Simulation summary

Task: estimate the PBEsol ΔSCF on r2SCAN geometries result for an O atom (bonded to 4 Hf at 2.08 to 2.30 Å; 3.8 Å from the defect's centre; 4.1 Å into the monoclinic HfO2(010) from the electrode's outer plane) at interstitial N (1.2 Å outside the electrode's outer plane) in a stack of m-HfO2(010) between Pt(111) electrodes (remark: atoms' shifts narrowly missed their lab check; one small model of the interface; the shift's zero is unsure by a few tenths of an eV).
Answer: core-level O 1s binding-energy shift (relative to the mean line 3 to 5.5 Å from the metal in the monoclinic HfO2(010) without the defect) 0.19 eV, initial-state part of the O 1s shift (relative to the mean line 3 to 5.5 Å from the metal in the monoclinic HfO2(010) without the defect) 0.14 eV and final-state (screening) part of the O 1s shift (relative to the mean line 3 to 5.5 Å from the metal in the monoclinic HfO2(010) without the defect) 0.05 eV

Task: estimate the PBEsol ΔSCF on r2SCAN geometries result for an O atom (bonded to 3 Hf at 2.04 to 2.28 Å; 3.4 Å from the defect's centre; 5.2 Å into the amorphous HfO2 from the electrode's outer plane) at N on O's site (2.4 Å into the amorphous HfO2 from the electrode's outer plane) in a stack of amorphous HfO2 capacitor with TiN(001) electrodes (remark: atoms' shifts narrowly missed their lab check; one small model of the interface; the stack has a lower, rebuilt form; includes a wider rearrangement of the stack; the shift's zero is unsure by a few tenths of an eV).
Answer: core-level O 1s binding-energy shift (relative to the mean line 3 to 5.5 Å from the metal in the amorphous HfO2 without the defect) -0.14 eV, initial-state part of the O 1s shift (relative to the mean line 3 to 5.5 Å from the metal in the amorphous HfO2 without the defect) -0.23 eV and final-state (screening) part of the O 1s shift (relative to the mean line 3 to 5.5 Å from the metal in the amorphous HfO2 without the defect) 0.09 eV

Task: estimate the r2SCAN ΔSCF on HSE06 geometries result for an O atom (bonded to 2 Si at 1.55 to 1.70 Å with an angle of 173°; 3.2 Å from the defect's centre; 5.7 Å into the amorphous SiO2 from the interface) at interstitial H (charge -1; 5.1 Å into the amorphous SiO2 from the interface) in a stack of 1.5% biaxially compressed SiO2/Si(001) (remark: atoms' shifts narrowly missed their lab check; one small model of the interface).
Answer: core-level O 1s binding-energy shift (relative to the same atom without the defect) -2.35 eV

Q: What does HSE06 ΔSCF give for an O atom (bonded to 1 Zn at 1.91 Å and 2 In at 2.04 to 2.14 Å; 5.2 Å from the defect's centre; 5.3 Å into the amorphous InGaZnO4 from the interface) at a Ga vacancy with added 2 H (charge +2; spin moment 1 μB; 2.3 Å into the amorphous InGaZnO4 from the interface) in a stack of a-HfO2/a-InGaZnO4 stack (remark: atoms' shifts narrowly missed their lab check; one small model of the interface; the mean of any spin-split line; includes a wider rearrangement of the stack; atoms move off their sites)?
A: The core-level O 1s binding-energy shift (relative to the same atom without the defect) is 0.02 eV.